{"formula": "rhombohedral Bi2Se3", "sg": "R-3m, rhombohedral", "case": "point defect K_i", "xc": "r2SCAN+rVV10", "closest potassium–selenium distance, charge state +1 [Å]": 2.95}
{"formula": "2H-MoSe2", "sg": "P63/mmc", "case": "interstitial K", "xc": "HSE06 hybrid DFT", "closest potassium–selenium distance, charge state +1 [Å]": 2.76}